[LAK with a full core hole on r2SCAN geometries] InGaZnO4 (amorphous), O atom (neighbours Ga at 1.94 Å (which has 5 O), In at 2.08 Å (6 O), Zn at 2.12 Å (5 O), In at 2.39 Å (6 O); 2.18 Å from the defect) at an O vacancy (charge +2; the missing O was bonded to 1 In and 3 Zn; nearest metals Zn at 2.0 Å, Zn at 2.1 Å, In at 2.3 Å, Zn at 2.6 Å and In at 3.2 Å), 1 eV line broadening, absolute energy scale set by the measured peak of ZnO (remark: such values missed their lab check; a learned potential made the glass): oxygen K-edge XAS onset (0.25 Mb cross-section threshold) = 531.52 eV, O K-edge XAS intensity-weighted average energy (IWAE, 528–548 eV) = 538.66 eV, X-ray absorption peak energy Ep (O K edge, 1st of 4 peaks) = 532.6 eV, energy position of oxygen K-edge XANES peak 2 of 4 = 533.9 eV, O K-edge XANES peak position (peak 3 of 4) = 538.7 eV, O K-edge XAS peak position (4th of 4 peaks) = 541.5 eV